Calculated properties

formula & space group & theory & largest spin magnetic moment in an atom-centered sphere [μB] \\
\hline
Ti5Mn4Ir & P4/mmm & r2SCAN & 2.23 \\